crystal; symmetry; method; result
rhombohedral Zn2Cu7Mg3; #166; r²SCAN; "nearest neighbours (Cu–Cu) 2.43 Å; nearest neighbours (Cu–Zn) 2.48 Å; nearest neighbours (Mg–Cu) 2.84 Å; nearest neighbours (Mg–Zn) 2.86 Å"
rhombohedral Cd3SrCl8; #166; r2SCAN+rVV10; "nearest neighbours (Cd–Cl) 2.63 Å; nearest neighbours (Sr–Cl) 2.85 Å"
orthorhombic AlAu8Ge2; #71; r²SCAN; "nearest neighbours (Au–Ge) 2.62 Å; nearest neighbours (Au–Al) 2.65 Å"
Sc2Co3Si; P63/mmc; r²SCAN; "nearest neighbours (Co–Co) 2.38 Å; nearest neighbours (Co–Si) 2.47 Å; nearest neighbours (Sc–Co) 2.86 Å"
hexagonal Zn4Fe3; #176; r²SCAN; "nearest neighbours (Fe–Fe) 2.45 Å; nearest neighbours (Zn–Zn) 2.61 Å"
monoclinic PdHgKCl6; #5; r2SCAN+rVV10; "nearest neighbours (Pd–Cl) 2.33 Å; nearest neighbours (Hg–Cl) 2.55 Å; nearest neighbours (K–Cl) 3.07 Å"
C14H16B2F4N4; P21/c; r2SCAN+rVV10; "nearest neighbours (C–H) 1.08 Å; nearest neighbours (C–N) 1.33 Å; nearest neighbours (C–C) 1.38 Å; nearest neighbours (B–F) 1.39 Å"
Rb2AgICl4; C2/c; r2SCAN+rVV10; "nearest neighbours (Ag–Cl) 2.38 Å; nearest neighbours (I–Cl) 2.56 Å; nearest neighbours (Rb–Cl) 3.11 Å"
monoclinic NbPdNiTe3; #11; r2SCAN+rVV10; "nearest neighbours (Ni–Te) 2.51 Å; nearest neighbours (Pd–Te) 2.67 Å; nearest neighbours (Nb–Te) 2.71 Å"
monoclinic BiSnMg4; #15; r²SCAN; "nearest neighbours (Mg–Sn) 2.87 Å; nearest neighbours (Mg–Bi) 2.99 Å"
orthorhombic Bi2InCs3; #72; r2SCAN+rVV10; "nearest neighbours (In–Bi) 3.01 Å; nearest neighbours (Cs–Bi) 3.80 Å"
orthorhombic Zn2PdLaSi; #44; r²SCAN; "nearest neighbours (Zn–Si) 2.45 Å; nearest neighbours (Pd–Si) 2.47 Å; nearest neighbours (La–Pd) 3.22 Å"
cubic Sn2Ca6NSe; #225; r2SCAN+rVV10; "nearest neighbours (Ca–N) 2.37 Å; nearest neighbours (Ca–Se) 2.76 Å; nearest neighbours (Ca–Sn) 3.63 Å"
rhombohedral AlRh4Mg3; #166; r²SCAN; "nearest neighbours (Rh–Al) 2.57 Å; nearest neighbours (Mg–Rh) 2.61 Å"
monoclinic PtAgTeO6; #15; r²SCAN; "nearest neighbours (Te–O) 1.93 Å; nearest neighbours (Pt–O) 1.99 Å; nearest neighbours (Ag–O) 2.20 Å"
orthorhombic Ir2FeBa4O10; #36; r2SCAN+U; "nearest neighbours (Fe–O) 1.84 Å; nearest neighbours (Ir–O) 1.94 Å; nearest neighbours (Ba–O) 2.56 Å"